intermetallic Ni$_6$Cu$_4$Sn$_3$Bi (#8), substitutional Sb impurity at the Sn site (Sb$_\text{Sn}$) (8-fold site), site fraction 1/9
functional: vdW-DF2
remark: doubtful: the cells may differ in a second way, such as a distortion that only some of them made, so their differences needn't come from the stated change
density of states within about 0.4 eV of the Fermi energy: 0.552 states/eV per atom

Y2Cu4GaAl3 (C222), Ge substituting for Al (4-fold site), 1 in 9
functional: r²SCAN
density of states within about 0.4 eV of the Fermi energy: 0.434 states/eV per atom

NiRu4 (I4/mmm)
functional: GGA-PBEsol
density of states within about 0.4 eV of the Fermi energy: 1.165 states/eV per atom

Li$_2$Ga$_{22}$Ge$_3$ (lithium gallium germanide) (#1), large pair separation
functional: GGA-PBEsol
density of states within about 0.4 eV of the Fermi energy: 0.369 states/eV per atom

RuRhTe4 (P21/c)
functional: HSE
density of states within about 0.4 eV of the Fermi energy: 0.455 states/eV per atom

MgZr3C2 (P63/mmc), neutral Mg-on-Zr antisite (6-fold site), 36-atom cell
functional: HSE
density of states within about 0.4 eV of the Fermi energy: 0.444 states/eV per atom

Ba3Sr2Ca (Cmmm), neutral Ba-on-Sr antisite, 24-atom cell
functional: GGA-PBEsol
density of states within about 0.4 eV of the Fermi energy: 1.399 states/eV per atom

intermetallic Rh$_2$Cu$_5$ (#2), neutral Cu vacancy (V$_\text{Cu}$) (next to 9 Cu and 3 Rh), 28-atom host supercell
functional: r²SCAN
density of states within about 0.4 eV of the Fermi energy: 0.968 states/eV per atom

intermetallic Pt$_6$Cu$_5$ (#1)
functional: GGA-PBEsol
density of states within about 0.4 eV of the Fermi energy: 0.756 states/eV per atom

intermetallic UFeGa (#189)
functional: DFT-LDA
density of states within about 0.4 eV of the Fermi energy: 1.704 states/eV per atom
max. atomic spin moment m$_s$: 0.000 μB

intermetallic ScZnGaAl (#47), neutral interstitial C (C$_\text{i}$), 32-atom host supercell
functional: r2SCAN+SOC
density of states within about 0.4 eV of the Fermi energy: 0.290 states/eV per atom

In6N2P3Sb (Pm)
functional: GGA-PBEsol
density of states within about 0.4 eV of the Fermi energy: 0.110 states/eV per atom